Calculated properties

According to MACE-MPA-0 (machine-learned potential), ScNbGe2 [Pmn21] (+1.5% biaxial strain in the (100) plane) has an E_strain of 4.891 meV per atom and an average of the two in-plane principal stresses (tension taken as positive) of 2.856 GPa. At the PBE+D3(BJ) level, hexagonal InVTe4 [P-6m2] (opposite spins on successive (10-10) layers) shows a crystallographic density D_x of 7.057 g cm⁻³ and an average nearest-neighbor distance of 2.837 Å.